First-principles data

| compound | symmetry | method | remark | result |
|---|---|---|---|---|
| PtSeO₄ | I4̄, #82 | DFT-PBEsol | doubtful | hole mass (harmonic mean over directions) 2.663 m_e |
| HgCd2STe2 | Cm | SCAN+rVV10 | doubtful: the gap is so narrow that the bands may be inverted | hole mass (harmonic mean over directions) 0.083 m_e |
| W₃VC₂N₂ | R3̄m, #166 | DFT-r2SCAN | - | formation energy -0.10 eV per atom |
| Ge2Si | P3m1 | DFT-r2SCAN | - | formation energy 0.01 eV per atom |
| Lu2BiPO8 | C2 | SevenNet-0 (machine-learned potential) | - | formation energy -2.48 eV per atom |
| MgZr₂Ge | P4/mmm, #123 | DFT-r2SCAN | - | formation energy -0.33 eV per atom |
| Y₃Sc₂InN₆ | C2/m, #12 | DFT-r2SCAN | without LO-TO splitting | highest zone-center phonon frequency 599 cm⁻¹ |
| CaYPd₂ | P4/mmm, #123 | r2SCAN+rVV10 | - | density of states within about 0.2 eV of the Fermi level 0.463 states/eV per atom; mean Fermi velocity 6.295 10⁵ m/s |